WPt6Al6 in Cm, -3% biaxial strain in the (001) plane
functional: DFT-r2SCAN
density of states within about 0.4 eV of the Fermi level: 0.405 states/eV per atom

monoclinic MoSi8TiZr2 in P2
functional: DFT-PBEsol
density of states within about 0.4 eV of the Fermi level: 0.291 states/eV per atom

monoclinic Pt3Se8Zr in P2/m
functional: DFT (LDA)
density of states within about 0.4 eV of the Fermi level: 0.277 states/eV per atom

trigonal N6Nb4TaZr in P3m1, under biaxial strain of -1.5% in the (0001) plane
functional: DFT-PBE
density of states within about 0.4 eV of the Fermi level: 0.234 states/eV per atom

trigonal Pb4S3Te5Zn4 in P3m1, in the unit cell of Hg4Zn4S3Te5
functional: DFT-PBEsol
density of states within about 0.4 eV of the Fermi level: 0.169 states/eV per atom

HfZr2N3 in Cm, +1.2% uniaxial strain along [001]
functional: DFT-r2SCAN
density of states within about 0.4 eV of the Fermi level: 0.248 states/eV per atom
energy relative to the unstrained cell: 1.698 meV/atom
uniaxial stress, positive in tension: 3.853 GPa

trigonal AgAuPd6Sn4 in P-3m1, external pressure of 1.5 GPa
functional: DFT (LDA)
remark: doubtful
density of states within about 0.4 eV of the Fermi level: 0.376 states/eV per atom

monoclinic Ag3Au2Bi2In5 in Cm, in the unit cell of Au2Ag3In5Sn2
functional: optB88-vdW
density of states within about 0.4 eV of the Fermi level: 0.372 states/eV per atom

trigonal Se4SnV in P-3m1, ferromagnetic order
functional: PBE+D3(BJ)
density of states within about 0.4 eV of the Fermi level: 0.503 states/eV per atom
spin polarisation near the Fermi level: 66.58 %
largest spin moment on one atom: 1.328 μB

hexagonal Cu3O2Se in P-6m2, external pressure of 5 GPa
functional: r²SCAN+rVV10
density of states within about 0.4 eV of the Fermi level: 0.486 states/eV per atom

monoclinic Hf2S2SeTe in Cm, +1.5% shear, axes [010] and [100]
functional: rev-vdW-DF2
density of states within about 0.4 eV of the Fermi level: 0.185 states/eV per atom
energy relative to the unstrained cell: 0.252 meV/atom
shear stress: 0.220 GPa

MgFe3Se4 in P-4m2, no spin
functional: rev-vdW-DF2
density of states within about 0.4 eV of the Fermi level: 1.060 states/eV per atom
energy relative to the ferromagnetic start: 172.6 meV per Fe atom

monoclinic IMnPZn in Cm
functional: BLYP
density of states within about 0.4 eV of the Fermi level: 0.200 states/eV per atom
largest spin moment on one atom: 4.215 μB

orthorhombic CrNbS4 in Cmmm, opposite spins on successive (001) layers
functional: revPBE
density of states within about 0.4 eV of the Fermi level: 0.467 states/eV per atom
largest spin moment on one atom: 2.615 μB
energy relative to the ferromagnetic start: 25.08 meV per Cr atom

α-Ge2Mo, uniaxially strained by +3.6% along [100]
functional: DFT-PBE
density of states within about 0.4 eV of the Fermi level: 0.171 states/eV per atom

ScB3N4 in Imm2, on the lattice of AlB3N4
functional: PBE+D3(BJ)
density of states within about 0.4 eV of the Fermi level: 0.102 states/eV per atom